| Formula | Space group | Functional | Bulk modulus B$_0$ [GPa] |
|---|---|---|---|
| tetragonal La$_2$Au$_2$Al | P4/mbm, No. 127 | PBEsol | 77 |